DFT results

Within scalar-relativistic Hartree-Fock, an isolated pair of neutral Be and Tc atoms (lowest electronic state found, relative to the separate atoms) (remark: not checked against measurements) is found to have an interatomic potential energy U(r) at r = 0.35 Å of 1034.1 eV, an interatomic potential energy U(r) at r = 0.4 Å of 728.4 eV, an interatomic potential energy U(r) at r = 0.45 Å of 525.6 eV, an interatomic potential energy U(r) at r = 0.5 Å of 388.4 eV, an interatomic potential energy U(r) at r = 0.6 Å of 225.6 eV and an interatomic potential energy U(r) at r = 0.7 Å of 137.5 eV.
an isolated pair of neutral Co and Zn atoms (lowest electronic state found, relative to the separate atoms) was studied in scalar-relativistic r2SCAN (remark: not checked against measurements), where its interatomic potential energy U(r) at r = 0.6 Å equals 664.7 eV, its interatomic potential energy U(r) at r = 0.7 Å equals 389.3 eV and its interatomic potential energy U(r) at r = 0.8 Å equals 237.2 eV.
Within scalar-relativistic r2SCAN, the chromium–gallium neutral-atom pair in isolation (ΔE = E_pair − ΣE_atom, lowest electronic state identified) (remark: not checked against measurements) is found to have an interatomic potential energy U(r) at r = 0.25 Å of 7993.4 eV, an interatomic potential energy U(r) at r = 0.3 Å of 5181.5 eV, an interatomic potential energy U(r) at r = 0.35 Å of 3552.4 eV, an interatomic potential energy U(r) at r = 0.4 Å of 2503.6 eV, an interatomic potential energy U(r) at r = 0.45 Å of 1728.3 eV and an interatomic potential energy U(r) at r = 0.5 Å of 1218.1 eV.
Within scalar-relativistic LDA, an isolated pair of neutral Si and Au atoms (lowest electronic state found, relative to the separate atoms) (remark: not checked against measurements) is found to have an interatomic potential energy U(r) at r = 0.6 Å of 878.4 eV, an interatomic potential energy U(r) at r = 0.7 Å of 521.1 eV, an interatomic potential energy U(r) at r = 0.8 Å of 321.4 eV, an interatomic potential energy U(r) at r = 0.9 Å of 199.9 eV, an interatomic potential energy U(r) at r = 1 Å of 123.4 eV and an interatomic potential energy U(r) at r = 1.1 Å of 76.34 eV.